Calculated properties

r2SCAN on r2SCAN+rVV10 geometries gives the reaction Si-H + HBr → Si-Br + H2 of one molecule with one Si-H bond in hydrogenated amorphous silicon carbonitride (SiCN:H) with 21% H (modelled as Si46N32C26H28) (at one 1.49 Å bond picked as typical, with the attacked Si bonded to 1 H, 1 N and 2 C, and the leaving H to 1 Si) (remark: the same calculation in r2SCAN+rVV10 missed its lab check on reaction energies; the glass is a bond-switching model; this glass's gap and easiest reactions may be those of defects) a ΔE<sub>rxn</sub> (vs. free molecule + empty glass, by-product removed to the gas phase, negative = favourable) of -0.41 eV. RPBE//rev-vdW-DF2 gives the reaction Ti(NH3)CpCl2* → Ti(NH3)CpCl* + Cl* on N/Ti-terminated TiN(100) (remark: this method puts whole depositions too far uphill) a reaction energy relative to isolated adsorbed species, without coadsorbate interactions of -0.28 eV. RPBE//rev-vdW-DF2 gives the reaction Mo((CH3)3CN)2(N(CH3)2)2* → Mo(CH3C(CH2)(CH3)N)((CH3)3CN)(N(CH3)2)2* + H* on Si-terminated Mo3Si(110) (remark: this method puts whole depositions too far uphill) a reaction energy relative to isolated adsorbed species, without coadsorbate interactions of 0.14 eV. RPBE//rev-vdW-DF2 predicts that the reaction SiHC(CH3)(NCH3)2* → SiC(CH3)(NCH3)2* + H* on Ni(111) (remark: not checked against measurements) has a reaction energy relative to isolated adsorbed species, without coadsorbate interactions of -0.12 eV. rev-vdW-DF2 gives cyclo[C(CHC)CHCHCHCH]* -> cyclo[C(CHC)CCHCHCH]* + H* on Al-terminated Ni<sub>2</sub>Al<sub>3</sub>(10-11) (remark: not checked against measurements) a reaction energy relative to isolated adsorbed species, without coadsorbate interactions of 0.26 eV. r2SCAN+rVV10 gives the reaction Si-O + HCl → Si-Cl + H-O of one molecule with one Si-O bond in a-SiO<sub>2</sub> (normal density, bond-switching model) (at a typical Si–O–Si linkage of 146°, breaking bond 1.61 Å, target Si bonded to 4 O, leaving O to 2 Si) (remark: this method missed its lab check on reaction energies; the glass is a bond-switching model; the attacked bond doesn't fully break) a reaction energy relative to the gas-phase molecule and the pristine glass (negative = exothermic) of 1.16 eV. rev-vdW-DF2 on r2SCAN+rVV10 geometries gives the reaction C=C + NH3 → C(NH2)-CH of one molecule with one C=C bond in a-C:H network whose H atomic fraction is 36% (represented by C<sub>96</sub>H<sub>54</sub>) (lowest of all such bonds tested) (remark: the same calculation in r2SCAN+rVV10 missed its lab check on reaction energies; the glass is a bond-switching model) a reaction energy relative to the gas-phase molecule and the pristine glass (negative = exothermic) of -0.93 eV. r2SCAN+rVV10//rev-vdW-DF2 predicts that H abstraction from Si<sub>2</sub>H<sub>6</sub>* forming SiH<sub>3</sub>SiH<sub>2</sub>* and H* on Ru(0001) functionalized with 2.5 acac per nm² (1.59 nm² cell, acac: acetylacetonate) (remark: not checked against measurements; an adsorbate has partly split; an adsorbed state may be short-lived; it may split as it lands) has a reaction energy relative to isolated adsorbed species, without coadsorbate interactions of 0.34 eV. optB88-vdW//rev-vdW-DF2 predicts that the reaction SiH3CH3* → SiH2CH3* + H* on Si-terminated PtSi(011) (axes b < a < c) precovered with 3.8 CH3 per nm² (lateral cell area: 1.58 nm²) (remark: not checked against measurements) has a reaction energy relative to isolated adsorbed species, without coadsorbate interactions of -1.21 eV. rev-vdW-DF2//r2SCAN+rVV10 gives the reaction SbH2* → SbH* + H* (decomposition of an adsorbed fragment; the group's H moves to a surface Ge atom that is two bonds from its site, and its Sb atom bonds to a surface Ge atom that is two bonds from its site) at the two atoms of one dimer (Ge-SbH2 and Ge-H) on Ge(001)-(2×1), bare except at the reaction site (lateral cell area of 2.56 nm²) (remark: not checked against measurements) an E<sub>rxn</sub> of -0.29 eV and a reaction energy to the product at the most stable site found of -0.55 eV. r2SCAN+rVV10 gives the reaction PH2* + H* → PH* + H2(g) (elimination from an adsorbed fragment; the group's H leaves with the other site's H, and its P atom bonds to that site) at two bonded surface atoms (In-PH2 and As-H) on otherwise clean InAs(110) surface (lateral cell area of 1.57 nm²) (remark: not checked against measurements; the surface rearranged as it relaxed) a ΔE to the non-interacting products (reaction energy) of 0.80 eV, an E<sub>rxn</sub>, adsorbed final state, no desorption of 0.72 eV and an energy needed to release the adsorbed product into the gas phase of 0.08 eV. optB88-vdW//rev-vdW-DF2 predicts that H<sub>2</sub>(ads) → 2 H(ads) on Al-terminated Al<sub>3</sub>Ta(110), C precoverage 10.0 nm⁻² (lateral cell area: 1.4 nm²) (remark: not checked against measurements; the surface itself rearranges; the layer rearranges into a lower form than its reference; may include a further rebuilding of the surface; the products may have a lower form, or attract) has a reaction energy relative to isolated adsorbed species, without coadsorbate interactions of -0.76 eV. rev-vdW-DF2 gives the reaction cyclo[CH(CH2CH3)CH2CH2CH2CH2]* → cyclo[C(CH2CH3)CH2CH2CH2CH2]* + H* on Rh(100) (remark: not checked against measurements) a reaction energy relative to isolated adsorbed species, without coadsorbate interactions of 0.05 eV. HSE06-D3(BJ)//r2SCAN+rVV10 predicts that the ligand transfer F* + Zn(C2H5)2 → C2H5* + ZnF(C2H5), which hands C2H5 to a top Al atom (originally bonded to 5 F) on α-AlF<sub>3</sub>(01-12) at the pentacoordinated surface site (A = 1.92 nm² per surface cell) (remark: not checked against measurements; the product has a lower form) has an E<sub>rxn</sub>, isolated reactants to isolated products of 1.71 eV and an energy of the desorbed gaseous product relative to its adsorbed state of 2.31 eV. HSE06-D3(BJ)//r2SCAN+rVV10 predicts that the reaction CH3* + H* → CH4(g) (recombinative desorption) at two neighbouring rebonded atoms at a step's foot (Ge-CH3 and Ge-H) on otherwise clean Si(001)-2×1 with rebonded SB steps (4.73 nm² cell) (remark: not checked against measurements; a structure isn't fully relaxed; the steps were kept buckled, though a level form with spins is lower in some methods) has an E<sub>rxn</sub>, adsorbed final state, no desorption of 1.08 eV. r2SCAN+rVV10 predicts that the reaction La-O + H2O → La-OH + H-O of one molecule with one La-O bond in La<sub>2</sub>O<sub>3</sub> in non-crystalline form (for a single typical 2.34 Å bond, target La 7-fold coordinated by O, leaving O 4-fold by La at 96°, 102° and 102° to the bond) (remark: this method missed its lab check on reaction energies; a learned potential made the glass; other bonds change too; the search is unsure in glasses with a metal; the attacked bond doesn't fully break; the search may have missed a lower form) has a reaction energy relative to the gas-phase molecule and the pristine glass (negative = exothermic) of -0.53 eV.